Calculated properties

[r2SCAN+rVV10] polar orthorhombic (Pca21) HfO2 with Ce on 6.25% of the cation sites, clamped to the polar phase's (001) plane at +1% biaxial strain, in its own lowest orientation, one quasi-random Hf30Ce2O64 cell: effective coordination number of cerium = 6.7, mean bond distance of Ce to its bonded neighbours = 2.266 Å, effective coordination number of hafnium = 6.7, mean bond distance of Hf to its bonded neighbours = 2.138 Å, effective coordination number of oxygen = 3.4, mean bond distance of O to its bonded neighbours = 2.142 Å